Q: What does PBEsol give for tetragonal Zr4CP4 in I4/mmm?
A: The elastic tensor component C11 is 150.8 GPa, the elastic tensor component C12 is 104.8 GPa, the elastic tensor component C13 is 63.44 GPa, the elastic tensor component C33 is 99.90 GPa and the elastic tensor component C44 is 0.15 GPa.

Task: estimate the r²SCAN+D3(BJ) result for rhombohedral InBSb2 in R3m (pressure: 3 GPa).
Answer: theoretical E_gap 0.0 eV